DFT (PBEsol) gives Sr-site-substituted SrTiO3 in the perovskite structure (1 Ba per 4 f.u.) ((110) film at -2% biaxial strain, space group Pmm2, pseudocubic axes a ≤ b) (remark: not checked against measurements; functionals disagree on how polar it is; for one orientation of the dopants; the cell is polar, so this may be a frozen ferroelectric's response; omits the quantum motion that keeps real SrTiO3 non-polar; includes local shifts around the defects) a point-charge polarization with formal ionic charges of 14.7 μC cm⁻².